Task: estimate the r²SCAN result for NaIrS (P213).
Answer: magnetization M 0.0 μB per atom